Calculated properties

PBEsol on rescaled r2SCAN geometries gives F$_\text{i}$ diffusion in molybdenum mononitride in Pnma (remark: not checked against measurements; the small cell strains the saddle, raising its energy) a 3D migration energy barrier E$_{m}$ without zero-point correction of 2.69 eV and an activation energy for three-dimensional migration including r2SCAN zero-point energy of 2.67 eV.